Calculated properties

compound & system & method & remark & atoms-in-molecules (AIM) charge on Al in the ground state [e] & Bader charge on core-ionised Al, counting the hole's positive charge [e] \\
\hline
amorphous Al2O3 with a surface OH density of 7.2 nm⁻² & surface Al atom (bonded to 4 O, and to N of the adsorbate; 1.7 Å below the adsorbate-free surface's top heavy atom) beside intact adsorbed SiMe3(NMe2), coverage 0.90 per nm² & r2SCAN on r2SCAN+rVV10 geometries & one small patch, and a learned potential made the glass; the surface is metastable, as it has a lower form & 2.51 & 2.88 \\